Hf substituting for Al (HfAl) in beta1-Cu₃Al [Fm3̄m, No. 225] (1 in 8) was studied in PBEsol, where its ΔE_sub equals 1.03 eV. Within PBEsol, Co₂NiAg [P4mm, No. 99] (remark: without LO-TO splitting) is found to have a top zone-centre optical mode of 270 cm^-1. Within r2SCAN, CsRb3Ge2Cl6Br2 [Amm2] is found to have an atomic volume of 33.4 Å³/atom. Within PBEsol, a RuIr₃(112̄0) slab [R3̄m, No. 166] (6.7 Å film) is found to have a density of states within about 0.2 eV of the Fermi energy of 1.418 states/eV per atom. Within HSE06, Br substituting for O (Br_O) (site 1 of 4) in TaVO₅ [Pnma, No. 62] (1 in 20) (remark: doubtful) is found to have a calculated largest energy gap near the Fermi level of 1.569 eV. A (001) slab of ZrTaSi (about 7 Å thick (on the ordered crystal's own axes), with Hf for the outermost Zr) was studied in mBEEF, where its work function φ equals 3.43 eV. Within PBEsol, Cd substituting for Mg (CdMg) in MgHfNiZn [F4̄3m, No. 216] (1 in 8) is found to have a ΔE_sub of 0.16 eV. A neutral N interstitial in Ta4Al3 [P6/mmm] (28-atom cell) was studied in r2SCAN, where its density of states within about 0.4 eV of the Fermi energy equals 0.622 states/eV per atom.